Computed values

Task: estimate the LAK on r²SCAN geometries result for a Zn atom (bonded to 4 O; 3.38 Å from the defect) at an O vacancy (charge +2; the missing O was bonded to 2 In and 2 Zn; nearest metals Zn at 1.8 Å, Zn at 2.4 Å, In at 2.6 Å, Zn at 2.6 Å and In at 2.7 Å) in a-In-Zn-O (cation ratio In:Zn = 1:3) (remark: such values missed their lab check; a learned potential made the glass).
Answer: QCC C_Q for Zn-67 20.5 MHz

Task: estimate the ωB97M-V//ωB97X-D3(BJ) result for the gas-phase dissociative ionization e⁻ + Co(EtCp)H → CoH + EtCp⁺ + 2 e⁻ (remark: not checked against measurements; a ground state's spin is unsure).
Answer: thermochemical reaction threshold ΔE(0 K) 11.06 eV

Task: estimate the rev-vdW-DF2 result for cyclo-CH2CH2CH2CH2CHCH adsorbed on Ir(211) (remark: this method missed its lab check on binding energies).
Answer: G_ads (harmonic), 10 Pa, 200 °C -0.82 eV, G_ads (harmonic), 10 Pa, 300 °C -0.55 eV and G_ads (harmonic), 10 Pa, 400 °C -0.28 eV

Task: estimate the DD-r²SCAN result for a Cu atom occupying an Al lattice site in rhombohedral lanthanum aluminate (space group R-3c) (in its lowest form at each charge) (remark: rough, as the host's stress is far from linear; the supercell may bias an open shell's anisotropy; not checked against measurements).
Answer: lowest eigenvalue of the elastic dipole tensor in charge state -1, with the Fermi level at the VBM (positive for lattice expansion) 9.0 eV, P2 (principal elastic dipole components ordered P1 ≤ P2 ≤ P3, positive = expansive), q = -1, EF = E_VBM 11.5 eV and maximum eigenvalue of the elastic dipole tensor Pij for q = -1 and EF = E_VBM (positive = expansive) 12.4 eV

Q: What does r²SCAN with HSE06 band edges give for a Cr atom occupying a Ti lattice site in tetragonal perovskite barium titanate (remark: the perfect host is probably unstable at 0 K; a charge may not be stable; this method missed its lab check on levels)?
A: The ZPL (e⁻ capture at q = 0) is 1.74 eV, the Franck–Condon relaxation energy on electron trapping by the 0 charge state is 1.12 eV, the avg. phonon energy (e⁻ capture at q = 0) is 69 meV, the lower limit of the Huang-Rhys parameter for electron capture at q = 0 is 16.3 and the classical energy barrier to non-radiative electron capture by the defect in charge state 0 is 0.09 eV.

Task: estimate the RPBE on rescaled rev-vdW-DF2 geometries result for the Ti5Si3(0001) slab with one B atom substituted at the Ti site 5.1 Å below its Si/Ti-terminated surface (B relaxes off the site) (remark: the same calculation in rev-vdW-DF2 missed its lab check on pure metals).
Answer: E_subst for B replacing Ti, with μ(B) = E(BH3, gas) − (3/2)E(H2, gas) and μ(Ti) = E(solid Ti) per atom 2.27 eV

Q: What does CCSD(T)//ωB97X-D3(BJ) give for the gas-phase ion-pair formation e⁻ + 1,4-C6H4(NH2)2 → C6H6N⁺ (SMILES Nc1cc[c]cc1) + NH2⁻ + e⁻ (parent molecule: 1,4-diaminobenzene) (remark: not checked against measurements)?
A: The thermochemical reaction threshold ΔE(0 K) is 11.34 eV.

Q: What does LDA on r²SCAN+rVV10 geometries give for a slab model of the orthorhombic Pbcn HfO2 (100) surface (free-standing, 6 cation layers) (indexed on a 4.9 × 5.7 × 5.2 Å cell, in-plane lattice relaxed, with areas as cut, bare) (remark: not checked against measurements)?
A: The surface energy σ (mean of both faces) is 2.10 J m-2, the ΔE vs. bulk monoclinic (P21/c) is 834.3 meV per cation, the parent bulk phase energy with the monoclinic (P21/c) bulk set to zero is 184.9 meV per cation and the absolute vacuum-level difference between the two surfaces is 0.00 eV.

Q: What does r2SCAN meta-GGA give for S substituting for Al at the metastable form of the coincidence interface of Al-terminated θ-CuAl2(001) with N-terminated WC-type TaN(0001) (one solute atom per 1.08 nm², matched at 3:15 surface cells, rotated by 15°, TaN strained by 0.1% and -3.7%) (remark: not checked against measurements; an idealized interface, with no sites tried inside the TaN; the clean interface may be only metastable; a lower structure may exist; the fracture surfaces are metastable; the conductor would break within itself first)?
A: The free-surface segregation energy (substitutional, bulk CuAl2 reference, solute on the CuAl2 fracture face, negative = binding) is -2.79 eV.

Task: estimate the transition-state theory on r²SCAN+rVV10 result for the reaction MoOCl4 → MoCl4* + O* on 0.25 ML O(hcp)/Ru(0001) in the (2×2) phase (1.01 nm² cell, gas at 10 Pa) (remark: this method missed its lab check on sticking probabilities; a higher saddle may lie on the way; the product can fall back, so it assumes a further step that takes 1 s; with estimated vibrations).
Answer: log10(net TOF / s⁻¹) at 150 °C, without competing reactions -1.3, log10(net TOF / s⁻¹) at 250 °C, without competing reactions -0.9, log10(net TOF / s⁻¹) at 350 °C, without competing reactions -0.6 and log10(net TOF / s⁻¹) at 450 °C, without competing reactions -0.4

Task: estimate the rev-vdW-DF2 on r²SCAN+rVV10 geometries result for one triplet O2 molecule in amorphous C96H54 (a-C:H, [H] = 36 at.%) (at one cell's bottleneck, in a ring of 21 C atoms, centred 1.44 Å from the nearest atom of the undisturbed glass, closest contact O to H 1.94 Å) (remark: not checked against measurements; the glass is a bond-switching model; the search can miss sites where the gas takes an electron or reacts; another electronic state may be lower).
Answer: percolation barrier for diffusion through the glass, measured from the deepest site 1.40 eV

Task: estimate the r2SCAN meta-GGA result for an ordered alloy with Sc on 1 of 8 In sites in InP (indium phosphide) (space group F-43m) (neutral In7ScP8 cell of symmetry F-43m, in tension along [111], other stresses relaxed).
Answer: volume change at 15% tensile strain 9.0 %, volume change at 16.8% tensile strain 10.6 %, volume change at 17.5% tensile strain 11.3 %, volume change at 18.8% tensile strain 12.6 % and volume change at 20% tensile strain 14.1 %

Q: What does r²SCAN+rVV10 give for an individual Co adatom on Cu(111) at +1.5% (tensile) in-plane biaxial strain?
A: The shortest distance to an Cu atom at the transition state of the lowest-barrier hop is 2.31 Å, the saddle-point height over the outermost atom of the clean surface, lowest-energy hopping path is 1.78 Å, the atoms-in-molecules (AIM) charge at the saddle point of the minimum-barrier hop is 0.19 e and the magnitude of the adatom's Hirshfeld magnetic moment (spin only) at the easiest hop's transition state is 2.14 μ_B.

Q: What does PBEsol ΔSCF on r²SCAN geometries give for Sb on Si's site in alpha-quartz SiO2 (space group P3221) (charge +1, atom: Si with 4 O at 1.60 to 1.67 Å, 3.2 Å from the defect) (remark: such values missed their lab check; the frozen core may make Si's shifts 10 to 20% too large)?
A: The Si 2p binding energy shift with respect to the pristine bulk is 0.99 eV.

Task: estimate the ωB97M-V//ωB97X-D3(BJ) result for gaseous Ru(OMe)3 (name: trimethoxoruthenium) (remark: not checked against measurements; a ground state's spin is unsure).
Answer: adiabatic electron affinity (AEA) 1.36 eV and negative-ion vertical detachment energy 1.94 eV

Task: estimate the transition-state theory on r²SCAN+rVV10 result for the etch step (*Si)2(*SiF)SiF + NH3(g) → (*Si)2(*SiF)Si(NH2) + HF(g) (NH3 replacing F) on (2×1)-reconstructed Si(100) surface with each dimer atom capped by a single F (1.18 nm² cell) (remark: this method missed its lab check on barriers; the products lie above the transition state).
Answer: log10 of the reaction rate per free site in s⁻¹ from the gas phase at 1 Torr and 25 °C -1.0, log10 of the reaction rate per free site in s⁻¹ from the gas phase at 1 Torr and 250 °C 0.4, log10 of the reaction rate per free site in s⁻¹ from the gas phase at 1 Torr and 600 °C 1.3, log₁₀ of the surface reaction rate constant k (s⁻¹) from the adsorbed state at 25 °C -0.3, log₁₀ of the surface reaction rate constant k (s⁻¹) from the adsorbed state at 250 °C 4.9 and log₁₀ of the surface reaction rate constant k (s⁻¹) from the adsorbed state at 600 °C 7.6